DFT results

* a-Si–Y–La–O–N (27.3 at.% Si, 7.7 at.% Y, 3.5 at.% La, 41.8 at.% O and 19.7 at.% N): r2SCAN+rVV10 (remark: a learned potential made the glass) specific heat capacity in the harmonic approximation at 500 K 0.703 J/(g K), specific heat capacity in the harmonic approximation at 600 K 0.744 J/(g K)
* a-GeTeSe (atomic ratio Ge:Te:Se = 6:60:34): r2SCAN+rVV10 (remark: a learned potential made the glass) specific heat capacity in the harmonic approximation at 100 K 0.185 J/(g K), specific heat capacity in the harmonic approximation at 150 K 0.207 J/(g K), specific heat capacity in the harmonic approximation at 200 K 0.217 J/(g K), specific heat capacity in the harmonic approximation at 250 K 0.222 J/(g K), specific heat capacity in the harmonic approximation at 300 K 0.225 J/(g K), specific heat capacity in the harmonic approximation at 400 K 0.227 J/(g K)